SnMg2SiP4 (#82) by a fit to the RPA's screening (on r2SCAN's bands) → inverse screening length μ 1.18 Å⁻¹
Bi3OTe3(10-11) (#176), alternate slab termination by r2SCAN+rVV10 → γ_surf 0.47 J m-2
Tl2Sb3Te6 (#166), start: r²SCAN by G0W0@r2SCAN → Z(EF) from r2SCAN-based G0W0 0.726, band narrowing at EF from r2SCAN to G0W0 0.00 %, occupied bandwidth from G₀W₀ on top of r²SCAN 6.04 eV
LiSr2ReN4 (P21/m) by hybrid DFT (HSE06) → theoretical band gap 2.86 eV
PtGeTe (P213), (100) surface by DFT (r2SCAN) → γ_surf 0.83 J m-2
CsLaCdTe3 (Cmcm), (041) surface by r2SCAN+rVV10 → γ_surf 0.37 J m-2
aluminum tetraoxycarbide (#36), temperature: 300, mass of: Al, mass: 119.0 by Boltzmann equation in r2SCAN, with Al's mass set to 119 → orientation-averaged phonon thermal conductivity at 300 K from the Boltzmann transport equation using r²SCAN and a modified mass for one element 32.95 W/m·K, largest principal value of the r2SCAN BTE lattice thermal conductivity tensor at 300 K with the mass of one element artificially altered 41.43 W/m·K, κ_lat along the lowest-conductivity axis (T = 300 K, BTE, r²SCAN, mass of one atomic species changed) 25.64 W/m·K, ratio of maximum to minimum directional lattice thermal conductivity at 300 K from the Boltzmann transport equation with r2SCAN and an altered atomic mass for one element 1.62, r2SCAN BTE isotope-pure κph at T = 300 K, averaged over directions, with one element assigned a different mass 32.97 W/m·K, mean relative phonon linewidth at 300 K (BTE, r2SCAN, one element's mass changed) 0.45 %
Au4CaSi2 (#65) by DFT (r2SCAN) → net magnetization 0.00 μ_B/atom
Ni7Fe2 (#162) by r2SCAN+DMFT at 600 K with a fixed double counting → relative change in resistivity for a tenfold reduction in the assumed scattering rate 22 %, DMFT power factor in the paramagnetic state at 600 K 6.8 μW/(cm K²), paramagnetic DMFT electronic thermal conductivity at 600 K 26.4 W/m·K
NbThC2 (#166) by linear response in PBEsol → electron-phonon coupling constant λ 0.61
CuAu-I AlGaAs2(112) by DFT (r2SCAN) → ionization energy 5.41 eV
Cu2La3(001) (#12) by DFT (r2SCAN) → E_vac − EF 2.88 eV
InSb2Te(0001) (#164) by r2SCAN+rVV10 → γ_surf 0.15 J m-2
Ga2Cu2TeS3 (#5) by hybrid DFT (HSE06) → net magnetization 0.00 μ_B/atom
calcium-ferrite-type CaGa2O4 (#62) by r2SCAN0 → electronic part of the relative permittivity (εel) 3.60, lowest zone-center optical phonon frequency 103 cm^-1, highest Γ-point phonon frequency including LO–TO splitting 713 cm^-1
Bi5O2S5 (C2/m) by DFT (r2SCAN) → net magnetization 0.00 μ_B/atom